formula & symmetry & method & bulk modulus K [GPa] \\
\hline
AgCu2Bi & Pmmn & PBEsol & 87 \\
Nb3Sc2Zn & P4/mmm & PET-OMat-S (machine-learned potential) & 104 \\
hexagonal N1 Sn1 Ti2 & P6$_{3}$/mmc & MACE-MPA-0 (machine-learned potential) & 133 \\
monoclinic Pb1 S4 Sn2 Zn1 & Cm & PBEsol & 35 \\